Calculated properties

According to r2SCAN meta-GGA, Y<sub>2</sub>PdAuGa<sub>4</sub> [Amm2] has a CIE L* of 78, a colour parameter a* of 0.00, a b* (CIELAB color) of 2 and a CIE 1976 a,b chroma of 2.
According to r2SCAN meta-GGA, BaPd<sub>5</sub>Sb<sub>2</sub> [Immm] has a CIE L* of 75, a colour parameter a* of 2, a b* (CIELAB color) of 4 and a CIE 1976 a,b chroma of 4.
At the r2SCAN meta-GGA level, Mg<sub>5</sub>AgAu<sub>3</sub> [P6<sub>3</sub>/mcm] shows a CIE L* of 93, a colour parameter a* of 1, a b* (CIELAB color) of 5 and a CIE 1976 a,b chroma of 5.
According to r2SCAN meta-GGA, PtGe<sub>4</sub> [P4/nbm] has a CIE L* of 85, a colour parameter a* of 0.00, a b* (CIELAB color) of 1 and a CIE 1976 a,b chroma of 1.
At the r2SCAN+rVV10 level, PtTe<sub>2</sub> [R-3m] shows a CIE L* of 77, a colour parameter a* of -2, a b* (CIELAB color) of 1 and a CIE 1976 a,b chroma of 2.
At the r2SCAN meta-GGA level, Sc<sub>4</sub>MgAl<sub>3</sub> [P4/mmm] shows a CIE L* of 81, a colour parameter a* of -1, a b* (CIELAB color) of 4 and a CIE 1976 a,b chroma of 4.
At the r2SCAN meta-GGA level, Yb2FeAl3 [R-3m] shows a CIE L* of 80, a colour parameter a* of -1, a b* (CIELAB color) of 2 and a CIE 1976 a,b chroma of 3.
According to r2SCAN+rVV10, BaAgTe2S4 [I-42m] has a CIE L* of 70, a colour parameter a* of 3, a b* (CIELAB color) of 7 and a CIE 1976 a,b chroma of 7.